Simulation summary

Task: estimate the r2SCAN ΔSCF on r2SCAN+rVV10 geometries result for a B atom (in BCl2; bonded to 2 Cl, and to O of the surface) of reacted BCl3 (split into BCl2 (on O) and Cl (on Zn)) on fluorinated wurtzite ZnO(10-10) with 11.9 F per nm² (surface concentration Γ = 0.75 nm⁻²) (remark: its lab check passed, but had no case like this; the surface is metastable, as it has a lower form; other products may be lower).
Answer: core-level B 1s binding energy (from the vacuum level of the adsorbate-free surface, calibrated to one measured line) 199.52 eV